According to r²SCAN+D3(BJ), MgThBr6 (P-31m) (remark: doubtful) has an electron effective mass of 5.18 electron masses.
At the rev-vdW-DF2 level, Sr3Ca3SiS8 (R-3m) shows an electron effective mass of 0.36 electron masses.
At the BEEF-vdW level, Cd2Zn2SeS3 (C2) shows an electron effective mass of 0.13 electron masses.
At the TASK level, RbCsMgBr2Cl2 (I4mm) shows an electron effective mass of 0.50 electron masses.
At the rVV10 level, AsSeCl (P3m1) shows an electron effective mass of 0.30 electron masses.
According to OFR2, BaHN (I4mm) has an electron effective mass of 0.45 electron masses.
At the DFT-LDA level, Ba2BiNbO6 (C2/m) shows an electron effective mass of 0.45 electron masses.
According to r²SCAN-L, Ca2Cu4SeS3 (Cm) has an electron effective mass of 0.20 electron masses.
At the WC level, Zn5CdS4Te2 (Cm) shows an electron effective mass of 0.12 electron masses.
According to GGA-PBEsol, Mg3HgS4 (P-43m) has an electron effective mass of 0.20 electron masses.
According to HSEsol, NaLiCdO2 (C2/m) has an electron effective mass of 0.38 electron masses.
According to GGA-PBEsol, Li2ScGaTe4 (I-4) has an electron effective mass of 0.59 electron masses.
According to r²SCAN+rVV10+SOC, CsSn2F5 (I4/mmm) has an electron effective mass of 0.44 electron masses.
According to DFT-LDA, HgZn3S3Se (R3m) has an electron effective mass of 0.10 electron masses.
At the GGA-PBEsol level, HfSnS4 (I-4) shows an electron effective mass of 0.61 electron masses.
At the r²SCAN level, ZnMoO4 (I41/a) shows an electron effective mass of 1.07 electron masses.